DFT results

We ran r2SCAN on Sc5TaN6 [C2/m] and found that its volume is 11.1 Å^3/atom.